Simulation summary

| compound | case | theory | remark | common logarithm of the high-pressure limiting rate coefficient in cm³ molecule⁻¹ s⁻¹ at 100 °C | common logarithm of the high-pressure limiting rate coefficient in cm³ molecule⁻¹ s⁻¹ at 200 °C | common logarithm of the high-pressure limiting rate coefficient in cm³ molecule⁻¹ s⁻¹ at 300 °C | common logarithm of the high-pressure limiting rate coefficient in cm³ molecule⁻¹ s⁻¹ at 400 °C |
|---|---|---|---|---|---|---|---|
| the gas-phase ligand exchange Ir(acac)(CO)2 + Al(CH3)3 → Ir(CH3)(CO)2 + Al(acac)(CH3)2 | acac: acetylacetonate | transition-state theory with Eckart tunneling on PBE0-D3(BJ)//ωB97X-D3(BJ) | not checked against measurements; overstated, as the saddle lies below the reactants | -15.2 | -15.2 | -15.1 | -15.1 |